Simulation summary

Within BLYP, Hf5TiZr3 [P-62m] is found to have a computed band gap of 0.00 eV. Within r2SCAN, Fe2Ge2Y [I4/mmm] is found to have a density of states within about 0.4 eV of the Fermi level of 0.647 states/eV per atom, a spin polarisation near the Fermi level of -35.37 % and a largest spin moment on one atom of 2.391 μB. C2Cr3Mo2 [C2/m] was studied in PET-OMat-S (machine-learned potential), where its shear modulus (Hill average) equals 138.2 GPa, its Young's modulus (Hill average) equals 359.0 GPa, its Poisson's ratio (Hill average) equals 0.299, its longitudinal speed of sound in a polycrystal equals 7.580 km/s, its transverse speed of sound in a polycrystal equals 4.058 km/s and its elastic Debye temperature equals 615.9 K. Within r2SCAN, the (10-10) surface of Sc3RhGa3Si2 [P-62m] (22.6 Å film) is found to have a mean distance to the nearest neighbour of 2.594 Å, a distance between the film's outermost nuclei of 21.46 Å and a shortest distance between two atoms of 2.508 Å. Within PET-OMat-S (machine-learned potential), the (10-10) AlCoF6 surface [R-3] (film 7.2 angstroms in thickness) is found to have a surface energy of 0.52 J/m². Within SevenNet-0 (machine-learned potential), TlSbTeO6 [P312] is found to have a lowest optical phonon at the zone centre (negative if imaginary) of 46.17 cm⁻¹. Cd substituting for Ag (Cd(Ag)) in AgIMg2O6 [R3] (1/4 substitution) was studied in HSE06, where its computed gap between filled and empty levels equals 0.000 eV. Within TM, a neutral Ba vacancy in BaFeCoP2 [I-4m2] (25-atom cell) is found to have a density of states within about 0.4 eV of the Fermi level of 0.425 states/eV per atom. Within r2SCAN, Hg substituting for In (Hg(In)) (6-fold site) in InSr2 [P31m] (1/9 substitution) is found to have a density of states within about 0.4 eV of the Fermi level of 0.871 states/eV per atom. Within PET-OMAD-S (machine-learned potential), Al3Mo2V2 [R-3m] is found to have an elastic constant C44 of 46.65 GPa, a Poisson's ratio (Hill average) of 0.362, a longitudinal speed of sound in a polycrystal of 6.206 km/s, a transverse speed of sound in a polycrystal of 2.886 km/s and an elastic Debye temperature of 399.0 K. the (11-20) BaCuGeSr surface [R3m] (film 10.8 angstroms in thickness) was studied in PBEsol, where its surface energy equals 0.61 J/m². Sn substituting for Mg (Sn(Mg)) in Ag4Al2Mg [R-3m] (1/4 substitution) was studied in OFR2, where its density of states within about 0.4 eV of the Fermi level equals 0.321 states/eV per atom.